Simulation summary

HSE06 hybrid DFT predicts that monoclinic VCsAs2O7 [C2] has a magnetic moment per atom of 0.18 μB/atom.
DSH gives Na4K2I5Cl [C2/m] (+1.2% shear strain between [010] and [001]) (remark: doubtful: the differences between the cells may be largely numerical noise or rounding) a computed E_gap of 5.89 eV.
DFT (PBEsol) gives trigonal Bi4Cu2Mg2Ba3 [P-3m1] a K_0 of 40 GPa.
PET-OMat-S (machine-learned potential) predicts that FeRuIr4 [P2/m] has a volume per atom of 13.8 Å3/atom.
PET-OMat-S (machine-learned potential) predicts that tetragonal Cu2NiCoLa2Si4 [P4mm] ((110) in-plane biaxial strain of +3%) has a volume per atom of 17.1 Å3/atom.
r2SCAN meta-GGA predicts that monoclinic TiSeS4 [P2/m] ((100) in-plane biaxial strain of -1.2%) has an optical transition energy (median) of 2.387 eV.
rVV10 gives InSbSe4 [P-1] an electronic DOS in a window of about ±0.4 eV centered on the Fermi energy of 0.402 states/eV per atom.
DFT (PBEsol) predicts that RhZn2Ga [P21/m] (+1% biaxial strain in the (001) plane) has a volume per atom of 14.1 Å3/atom.